Computed values

DFT-PBE run on Na6AuCuO4 (sodium gold copper oxide) (Cmmm, orthorhombic) finished: effective mass of electrons = 1.05 m_0
HSE06@PBE run on SrSnO2 (strontium tin oxide) (P21/m, monoclinic), (010) facet, film thickness 8.9 Å finished: electron affinity = 1.73 eV
revPBE run on MgZn4O5 (Cm), neutral Zn vacancy (site 3 of 4), 30-atom cell finished: net spin magnetisation per cell = 1.919 μB, highest spin moment of any atom = 0.164 μB
WC run on VSe2, Br substituting for Se in a sheet, 4.17% Br finished: electron work function = 5.02 eV
DFT-PBEsol run on Cu2NF (P-4m2, tetragonal), V_Cu (q = 0), 32-atom supercell, referenced to the pure elements finished: ΔE_f = 1.19 eV
AM05 run on NiSi (nickel silicide) (Pmmn, orthorhombic), (010) facet, film thickness 9.8 Å finished: DOS at E_F = 0.370 states/eV per atom
DFT-PBE run on CaAg4Bi2 (R-3m) (remark: without LO-TO splitting) finished: highest-frequency Γ mode without LO–TO splitting = 145 cm⁻¹
PET-OMat-S (machine-learned potential) run on YNi2 (Fd-3m), Ag substituting for Ni, 1 in 16 finished: energy of substitution = 0.73 eV
DFT (r2SCAN) run on PtSn3S7Se (R3m, rhombohedral), V_S (q = 0) (site 3 of 3), 24-site supercell finished: mean radial shift ⟨Δr⟩ of the defect's first neighbours (negative if inward) = 0.063 angstrom, greatest distance moved by any host atom = 0.611 angstrom
PBEsol+U run on TaVO5 (tantalum vanadium oxide) (P21/m, monoclinic), (001) facet, film thickness 12.4 Å finished: VBM depth below vacuum = 5.59 eV
DFT-PBE run on phenacite-type Ge3N4, vanadium substituting for Ge, 1/12 substitution finished: net spin magnetisation per cell = 1 μB, highest spin moment of any atom = 0.876 μB
PBE+D3(BJ) run on MgPbO2 (P4mm), neutral Pb vacancy, 32-atom cell, from the pure elements finished: ΔE_f = 2.74 eV
optB88-vdW run on NbVN2 (niobium vanadium nitride) (Pmm2, orthorhombic) (remark: doubtful: it includes the strain energy of another functional's geometry) finished: formation energy per atom = -1.37 eV atom⁻¹
LDA (VWN) run on FeCu intermetallic (P4/mmm, tetragonal), (110) facet, film thickness 7.0 Å finished: calculated bandgap energy = 0.00 eV
DFT-PBEsol run on AlSc2Ga3P3N3 (Cm, monoclinic) finished: average nearest-neighbor distance around N (CN = 4) = 1.993 angstrom, average nearest-neighbor distance around P (CN = 4) = 2.449 angstrom
r²SCAN+D3(BJ) run on HfZrSn2S8 (hafnium zirconium tin sulfide) (Pm, monoclinic) finished: mean atomic volume = 22.8 A^3/atom
DFT-PBE run on W2MoN3 (P-6m2), (11-20) surface, 8.5 Å film finished: electron work function = 4.22 eV
DFT (LDA) run on B2 AlPt, (110) facet, film thickness 17.3 Å finished: electron work function = 4.80 eV
DFT (LDA) run on Li (Fm-3m), (110) surface, 6.1 Å film finished: electron work function = 3.15 eV [expt.: Li (phase not stated): work function 2.9 eV (polycrystal, not well substantiated, field emission)]
PBE+D3(BJ) run on TaS2 (tantalum sulfide) (R-3m, rhombohedral), 2D slab, 2-layer-thick film finished: cleavage energy E_cl = 0.55 J m⁻²
vdW-DF-cx run on Cu6SeS5 (P3m1, trigonal) finished: electronic DOS in a window of about ±0.4 eV centered on the Fermi energy = 0.342 states/eV per atom
DFT-PBEsol run on TiMo2RuN2 (titanium molybdenum ruthenium nitride) (Imm2, orthorhombic), W_Mo (site 2 of 2), 10% W-doped finished: electronic DOS in a window of about ±0.4 eV centered on the Fermi energy = 0.562 states/eV per atom
DFT-PBEsol run on LiPd2Sn intermetallic (Fm-3m, cubic), Zn_Li, 1/8 substitution finished: energy of substitution = 0.39 eV
DFT-PBE run on Mn2Co2Al3In (Fmmm) finished: mean atomic volume = 13.2 A^3/atom